wurtzite AlN (P63mc), Be on Al's site next to C on N's site, charge +1, spin 1/2, about Cs symmetry, nucleus: Al with 4 N at 1.88 to 1.90 Å, 4.93 Å from the atom with the most spin, mean of 2 alike / DD-PBE0 on HSE06 geometries (remark: this charge is never the stable one) / ²⁷Al quadrupolar coupling constant 1.93 MHz / Voronoi atomic spin population ρ 0.004 electrons